Calculations on CsCl-type VMn(110) (10.2 Å film) with MACE-MPA-0 (machine-learned potential) yield a surface energy of 2.66 J/m2.